Na2LiPSe4(100) slab [#82], film thickness 14.2 Å; HISS; ionization potential: 6.58 eV
scandium hafnium silicide (ScHf2Si2) [#127]; DFT-r2SCAN; formation energy: -0.79 eV/atom